{"formula": "AlBiPtSe4", "sg": "I4/mcm", "xc": "r2SCAN+rVV10", "density [g/cm³]": 7.16, "energy above competing phases [meV/atom]": 137, "cohesive energy [eV/atom]": 3.83}
{"formula": "CsBi2VO6", "sg": "Pca21", "xc": "r2SCAN+rVV10", "density [g/cm³]": 6.13, "energy above competing phases [meV/atom]": 41, "cohesive energy [eV/atom]": 4.73}
{"formula": "Nb2Ni3P4", "sg": "Pnma", "xc": "r2SCAN+rVV10", "formation energy [eV per atom]": -0.82}
{"formula": "Al4C3Mo", "sg": "R3m", "xc": "DFT-r2SCAN", "net magnetic moment [μB per atom]": 0.00}